* IrRhZnGe in F-43m, (110) surface plane, d$_{slab}$ = 4.3 Å: PW91 (remark: doubtful: it includes the strain energy of another functional's geometry) surface energy 1.3 J/m²
* GeSe2 in Pa-3: LDA density of states within about 0.4 eV of the Fermi level 0.227 states/eV per atom
* ordered AlP$_{0.5}$As$_{0.5}$ in R3m, (11-20) surface plane, d$_{slab}$ = 5.9 Å: GGA-PBEsol electron affinity 5.2 eV
* rhombohedral GeBiSbTe4 in R3m, #160: optB88-vdW computed band gap 0.3 eV [observed: GeBiSbTe4 (trigonal, R-3m): band gap 0.2 eV]
* AuCu3-type LaPb$_{3}$: PET-OMAD-S (machine-learned potential) energy of formation -0.4 eV per atom [observed: formation enthalpy -49.18 kcal/mol (AuCu3 type, 298 K, DTA)]
* In4As3Sb in P-43m: PET-MAD-S 1.6 (machine-learned potential) volume 30 Å³ per atom
* TiSiC$_{2}$ in P6$_{3}$mc, neutral C-on-Si antisite, relative to the pure elements, supercell of 32 atoms: GGA-PBEsol defect formation energy 4.7 eV
* α-Li$_{2}$O, (111) surface plane, d$_{slab}$ = 5.3 Å: HSE06@PBE computed smallest direct gap 4.182 eV